halite-type Ga$_{0.75}$Sc$_{0.25}$N with lanthanum replacing 4.17% of the host cations (fully relaxed, single Ga$_{34}$Sc$_{12}$La$_{2}$N$_{48}$ SQS) was studied in r2SCAN+rVV10, where its effective coordination number of gallium equals 4.3, its mean interatomic distance from Ga to its bonded neighbors equals 2.028 angstrom, its effective coordination number of scandium equals 5.6, its mean interatomic distance from Sc to its bonded neighbors equals 2.219 angstrom, its effective coordination number of lanthanum equals 6.5 and its mean interatomic distance from La to its bonded neighbors equals 2.514 angstrom.
rock salt GaN with Mg on 16.7% of the cation sites and Si on 16.7% of the cation sites (stress-free, one quasi-random Ga32Mg8Si8N48 cell) was studied in r2SCAN+rVV10, where its effective coordination number of gallium equals 5.7, its mean interatomic distance from Ga to its bonded neighbors equals 2.090 angstrom, its effective coordination number of silicon equals 5.7, its mean interatomic distance from Si to its bonded neighbors equals 1.928 angstrom, its effective coordination number of magnesium equals 5.9 and its mean interatomic distance from Mg to its bonded neighbors equals 2.162 angstrom.
Ca-Ti co-doped h-BN-like GaN (8.33% Ca, 8.33% Ti of cation sites), constrained to be planar (fully relaxed, single Ga$_{40}$Ca$_{4}$Ti$_{4}$N$_{48}$ SQS) was studied in r2SCAN+rVV10, where its effective coordination number of gallium equals 3.8, its mean interatomic distance from Ga to its bonded neighbors equals 1.969 angstrom, its effective coordination number of calcium equals 4.7, its mean interatomic distance from Ca to its bonded neighbors equals 2.250 angstrom, its effective coordination number of titanium equals 4.4 and its mean interatomic distance from Ti to its bonded neighbors equals 1.991 angstrom.
Within r2SCAN+rVV10, wurtzite GaN doped with 33.3% Gd on the cation sites ((0001)-oriented film at +1% biaxial strain, single Ga$_{32}$Gd$_{16}$N$_{48}$ special quasirandom structure) is found to have an effective coordination number of gallium of 3.9, a mean interatomic distance from Ga to its bonded neighbors of 1.982 angstrom, an effective coordination number of gadolinium of 4.1, a mean interatomic distance from Gd to its bonded neighbors of 2.271 angstrom, an effective coordination number of nitrogen of 3.5 and a mean interatomic distance from N to its bonded neighbors of 2.030 angstrom.